Computed values

crystal	symmetry	system	method	remark	E_vac − E_VBM [eV]	experimental value
Sn2S3Te	Pmc21	two-dimensional structure, layer number N = 1	TM	doubtful	5.65	-
SrAu2SiSe4 (010) surface	I222	19.3-Å-thick slab	HISS	-	6.06	-
Cs2CaCd2S4	C2/m	(010) surface, 8.4 Å film	DFT-HSE06	-	4.77	-
GaAl2P2Sb (010) surface	Cm	8.0-Å-thick slab	r2SCAN-L	-	5.45	-
Cs2Rb2HgBi2 (11-20) surface	R-3m	9.5-Å-thick slab	DFT-HSE06	-	2.97	-
RaCa2As2	P-3m1	(11-20) surface, 9.7 Å film	SCAN	-	3.67	-
MgH2OCl2 (100) surface	Pnma	13.2-Å-thick slab	N12-SX	-	8.10	-
In2Ga2N3As	R3m	(11-20) surface, 3.5 Å film	rev-vdW-DF2	-	5.59	-
Si4CGe3	I-42m	(100) surface, 10.5 Å film	DFT-HSE06	-	5.08	-
InAlAs2	P3m1	(11-20) surface, 4.1 Å film	DFT-PBEsol	-	5.56	-
plattnerite (lead dioxide)	-	(110) face, 10.6-Å-thick slab	optB86b-vdW	-	7.37	-
BaAlSnH (11-20) surface	P3m1	6.9-Å-thick slab	vdW-DF-cx	-	3.88	-
Li2SeI6	R-3	two-dimensional structure, 3 ML	HISS+SOC	-	6.98	-
La2FeAlO6 (100) surface	I4/m	10.8-Å-thick slab	DFT-PBEsol	not the ground state	4.75	-
post-perovskite magnesium metagermanate (110) surface	-	8.1-Å-thick slab	DFT-PBEsol	-	6.24	-
Ba2HfOS3	Immm	(010) surface, 5.0 Å film	TM	-	4.70	-
Fr2ThI6 (10-10) surface	P-3m1	14.5-Å-thick slab	DFT-PBEsol	-	5.55	-
CaAs2 (010) surface	Pnma	7.6-Å-thick slab	DFT-PBEsol	-	3.91	-
Sc2V2O7 (010) surface	C2/m	4.4-Å-thick slab	DFT-HSE06	-	4.17	-
FrKCl2	R-3m	(11-20) surface, 4.7 Å film	DFT-PBEsol	-	5.89	-
SnPtSe4	C2/m	two-dimensional structure, 3 ML	optB88-vdW	-	5.55	-
SrAc2S2H4 (100) surface	I4/mmm	8.3-Å-thick slab	DFT-HSE06	-	4.55	-
NaHgSe (010) surface	C2/m	13.4-Å-thick slab	r2SCAN-L	-	4.87	-
corundum-type In2O3	R-3c	(11-20) surface, 11.0 Å film	TASK	-	6.64	In2O3 (Ia-3): ionisation energy 8.15 eV